DFT results

Crystal & Symmetry & Case & Functional & Remark & E$_{surf}$ [J m⁻²] \\
\hline
BaPdAg2 & R-3m & (11-20) surface, 9.3 Å film & rev-vdW-DF2 & doubtful: it includes the strain energy of another functional's geometry & 0.85 \\
(11$\bar{2}$0)-oriented ordered Mg$_{0.2}$Cd$_{0.8}$Te surface & R3m & 9.2 Å thick film & r²SCAN+SOC & doubtful: it includes the strain energy of another functional's geometry & 0.28 \\